Task: estimate the HSE06 result for Li on Al's site next to Ti on Al's site in wurtzite AlN (P63mc) (charge +1, spin 1, about C1 symmetry, nucleus: Al with 4 N at 1.87 to 1.89 Å, 1.89 Å from the atom with the most spin) (remark: the ground state is unsure; the isotropic part lacks core polarization).
Answer: principal ²⁷Al hyperfine coupling of smallest magnitude -13.0 MHz, intermediate-magnitude principal component of A(²⁷Al) -15.1 MHz and largest-magnitude principal value of the ²⁷Al hyperfine tensor -15.6 MHz